DFT results

[r2SCAN meta-GGA] Ruddlesden–Popper O7Ru2Sr3 (space group I4/mmm) (remark: the magnetic order is undecided): net magnetic moment μ = 0.34 Bohr magnetons per atom
[G0W0 from r2SCAN (with r2SCAN's spin-orbit coupling added)] ZnAl2GeN4 (space group I-42m): smallest direct bandgap in single-shot GW (G₀W₀) with spin–orbit effects = 4.67 eV, theoretical energy of the minimum direct gap above Eg in G₀W₀ with SO coupling = 0.02 eV
[r2SCANh] GeSi7 (space group P-43m): theoretical band gap Eg = 1.01 eV
[derived from AMSET without the carriers' screening of phonons (r2SCAN's bands fitted to HSE06's, with spin-orbit coupling), and from the phonons' Boltzmann equation (r2SCAN+rVV10)] GeMg4Si (space group R-3m): peak p-type ZT at room temperature with the calculated lattice thermal conductivity = 0.109
[HSE06+D3] As4HgIn4Se (space group R3m): theoretical min. direct gap = 0.44 eV, theoretical Eg^SOC = 0.30 eV, crystallographic density Dx = 6.27 g/cm^3, energy relative to competing phases = 8 meV/atom
[r2SCAN meta-GGA] BeCd3S4 (space group Pmn2_1), temperature: 300: κL along c at room temperature (r2SCAN-BTE) = 6.00 W/(m K)
[r2SCAN+rVV10] GdPdSi3 (space group I4mm) (remark: the magnetic order is undecided): net magnetic moment μ = 1.41 Bohr magnetons per atom
[HSE06 hybrid DFT] Cd2MgSe3 (space group Cmc2_1): formation enthalpy = -0.98 eV/atom
[r2SCAN, by a search for non-collinear orders] Y2Ir2O7 (space group Fd-3m): net magnetic moment (non-collinear calculation) = 2.00 μB per formula unit
[r2SCAN with independent particles and HSE06's gap] O6ThTi2 (space group C2/c), gap: HSE06, wavelength: 589, thickness: 500: difference in optical absorption threshold between polarizations = 0.04 eV, absorption coefficient at 589 nm = 0.00 per μm, theoretical maximum solar cell efficiency for a film 500 nm thick = 0.0 %, high-frequency dielectric constant ε∞ in the independent-particle approximation = 4.76, constringence = 28.8
[r2SCAN+rVV10] (114) scheelite-type AgO4Re surface: E_surf = 0.47 J m-2
[r2SCANh] BaCuS3Y (space group Cmcm): formation enthalpy = -2.04 eV/atom